First-principles data

| compound | symmetry | functional | energy relative to the I41/amd order [meV/atom] |
|---|---|---|---|
| BiNaS2 | Pmmn, no. 59 | PET-MAD-S 1.6+D3(BJ) (machine-learned potential) | -6.199 |